DFT results

Formula	Space group	Method	Formation enthalpy [eV per atom]
trigonal TlTa₄Hf₁₆C₁₆Sb₈	P3̄m1, No. 164	r2SCAN+rVV10	-0.8
tetragonal ordered Mg₅.₇₅Zn₀.₂₅SbAsN₂	P4/mmm, No. 123	DFT-r2SCAN	-0.8
orthorhombic ZnMg₂Te₃O₁₂	Pbcn, No. 60	DFT-HSE06	-1.4
hexagonal Rh₂Co	P6̄m2, No. 187	DFT-r2SCAN	0.0
orthorhombic Nb₂CaSe₄	Pbcm, No. 57	DFT-r2SCAN	-1.4
orthorhombic CoB	Cmcm, No. 63	DFT-r2SCAN	-0.3
tetragonal Mg₅Ag₄Na₆Si₅O₂₀	I4̄, No. 82	r2SCAN+rVV10	-2.4
tetragonal Ni₁₂Ge₃Te₂	I4̄m2, No. 119	r2SCAN+rVV10	-0.2
triclinic WVO₅	P1̄, No. 2	r2SCAN+U	-2.3
YThN2	R-3m	DFT-r2SCAN	-1.8
orthorhombic Nb₈Mn₃O₁₆	Pmna, No. 53	r2SCAN+U	-2.6
orthorhombic Zr₃Ge₂Sb₄	Pmm2, No. 25	DFT-r2SCAN	-0.7